Crystal  Symmetry  Theory  Remark  Result
RbTl2TmI6  R3  HSE06  4f levels left out  calculated lowest direct bandgap 4.08 eV
trigonal Ba₃ZnRu₂O₉  #164  HSE06  -  calculated lowest direct bandgap 2.61 eV
monoclinic CsRb₂KCl₄  #10  HSE06  -  calculated lowest direct bandgap 6.25 eV; calculated band gap with SOC 6.20 eV
K8SnSb4  Fd-3m  HSE06  -  calculated lowest direct bandgap 0.86 eV; calculated band gap with SOC 0.67 eV; calculated minimum direct band gap with spin-orbit coupling 0.68 eV
triclinic C₁₈H₂₀N₈NiO₂  #2  HSE06  -  calculated lowest direct bandgap 3.73 eV; calculated band gap with SOC 3.59 eV
Cs2AgBiF6  Fm-3m  HSE06  -  calculated lowest direct bandgap 5.17 eV; calculated band gap with SOC 3.76 eV; calculated minimum direct band gap with spin-orbit coupling 4.26 eV
monoclinic SrCe₃S₆  #11  HSE06  -  calculated lowest direct bandgap 0.12 eV
CsAgPuCl5  C2/c  r²SCAN+U  -  calculated lowest direct bandgap 1.94 eV; calculated band gap with SOC 1.82 eV